{"compound": "tetragonal PtNi2Ge", "space_group": "No. 140", "method": "DFT (r2SCAN)", "avg. Bader charge (Ni) [e]": 0.12, "avg. Bader charge (Pt) [e]": -0.75, "avg. Bader charge (Ge) [e]": 0.51}
{"compound": "rhombohedral PtRaH6", "space_group": "No. 166", "method": "DFT (r2SCAN)", "avg. Bader charge (Ra) [e]": 1.62, "avg. Bader charge (Pt) [e]": 0.08, "avg. Bader charge (H) [e]": -0.28}
{"compound": "La2BeGa2O7", "space_group": "P-421m", "method": "DFT (r2SCAN)", "avg. Bader charge (La) [e]": 2.20, "avg. Bader charge (Be) [e]": 1.76, "avg. Bader charge (Ga) [e]": 1.87, "avg. Bader charge (O) [e]": -1.41}
{"compound": "La5Pt2", "space_group": "C2/c", "method": "DFT (r2SCAN)", "avg. Bader charge (La) [e]": 0.89, "avg. Bader charge (Pt) [e]": -2.22}
{"compound": "monoclinic VCuTe2", "space_group": "No. 11", "method": "DFT (r2SCAN)", "avg. Bader charge (Cu) [e]": 0.16, "avg. Bader charge (V) [e]": 1.14, "avg. Bader charge (Te) [e]": -0.65}
{"compound": "C14H13BrCl2N2O2PtS", "space_group": "P-1", "method": "r²SCAN+rVV10", "avg. Bader charge (Br) [e]": -0.09, "avg. Bader charge (Cl) [e]": -0.52}
{"compound": "tetragonal CuIr4Ca2Ge3", "space_group": "No. 115", "method": "DFT (r2SCAN)", "avg. Bader charge (Ca) [e]": 1.45, "avg. Bader charge (Ir) [e]": -1.02, "avg. Bader charge (Cu) [e]": 0.12, "avg. Bader charge (Ge) [e]": 0.35}
{"compound": "Zr2TiNi4As4", "space_group": "Pm", "method": "DFT (r2SCAN)", "avg. Bader charge (Zr) [e]": 1.58, "avg. Bader charge (Ti) [e]": 1.45, "avg. Bader charge (Ni) [e]": -0.19, "avg. Bader charge (As) [e]": -0.97}
{"compound": "rhombohedral Ni9CaSr2", "space_group": "No. 166", "method": "DFT (r2SCAN)", "avg. Bader charge (Sr) [e]": 1.18, "avg. Bader charge (Ca) [e]": 1.36, "avg. Bader charge (Ni) [e]": -0.41}
{"compound": "rhombohedral ZrTh3Sr4N8", "space_group": "No. 166", "method": "DFT (r2SCAN)", "avg. Bader charge (Sr) [e]": 1.43, "avg. Bader charge (Th) [e]": 2.33, "avg. Bader charge (Zr) [e]": 2.29, "avg. Bader charge (N) [e]": -1.88}
{"compound": "tetragonal Be3Co", "space_group": "No. 139", "method": "DFT (r2SCAN)", "avg. Bader charge (Co) [e]": -4.32, "avg. Bader charge (Be) [e]": 1.44}
{"compound": "Ti4CuAlC2", "space_group": "P-6m2", "method": "DFT (r2SCAN)", "avg. Bader charge (Ti) [e]": 1.47, "avg. Bader charge (Cu) [e]": -0.96, "avg. Bader charge (Al) [e]": -0.83, "avg. Bader charge (C) [e]": -2.04}
{"compound": "Ni15RhZn4", "space_group": "P4/mmm", "method": "DFT (r2SCAN)", "avg. Bader charge (Ni) [e]": -0.06, "avg. Bader charge (Rh) [e]": -0.29, "avg. Bader charge (Zn) [e]": 0.31}
{"compound": "TiRh3Ge2", "space_group": "P63/mmc", "method": "DFT (r2SCAN)", "avg. Bader charge (Ti) [e]": 1.55, "avg. Bader charge (Rh) [e]": -0.70, "avg. Bader charge (Ge) [e]": 0.27}
{"compound": "rhombohedral ScYSeS", "space_group": "No. 160", "method": "DFT (r2SCAN)", "avg. Bader charge (Y) [e]": 1.72, "avg. Bader charge (Sc) [e]": 1.54, "avg. Bader charge (Se) [e]": -1.45, "avg. Bader charge (S) [e]": -1.81}
{"compound": "NbW6Mo", "space_group": "Cmmm", "method": "DFT (r2SCAN)", "avg. Bader charge (Nb) [e]": 0.82, "avg. Bader charge (W) [e]": -0.16, "avg. Bader charge (Mo) [e]": 0.12}